Calculated properties

compound & case & functional & remark & result \\
\hline
bixbyite In2O3 exposing an adsorbate-free (111) plane & surface In atom (bonded to 5 O, and to F of the adsorbate; 1.2 Å below the adsorbate-free surface's top heavy atom; one of 4 alike) beside reacted MoF6 (split into F5MoO (with O from the slab, on In) and F (on In)), coverage 0.56 per nm² & r²SCAN ΔSCF on r²SCAN+rVV10 geometries & its lab check passed, but had no case like this; other products may be lower & indium 3d5/2 core-electron binding energy shift (ΔCEBE) from the same level in the substrate 0.20 eV; initial-state part of BE(In 3d5/2) − BE(substrate In 3d5/2) 0.03 eV; final-state contribution to the In 3d5/2 core-level shift relative to the substrate peak 0.17 eV \\
clean (110) surface of InP & surface In atom (bonded to 3 P, and to N of the adsorbate; 0.1 Å below the adsorbate-free surface's top heavy atom) beside the adsorbed product of the step Ti(NMe2)4 → Ti(NMe2)3* + NMe2*, coverage 0.68 per nm² & PBEsol ΔSCF on r²SCAN+rVV10 geometries & its lab check passed, but had no case like this; the product may have lower forms & indium 3d5/2 core-electron binding energy shift (ΔCEBE) from the same level in the substrate -0.27 eV \\